Crystal, System, Method, Remark, "Solute segregation energy, referenced to a substitutional site in bulk Ru (negative values favour segregation) [eV]"
F at the (11-21)[1-100] symmetric tilt grain boundary in hcp Ru, "substituting on the most open Ru site, one solute atom per 0.84 nm²", r2SCAN meta-GGA, this method missed its lab check, -1.08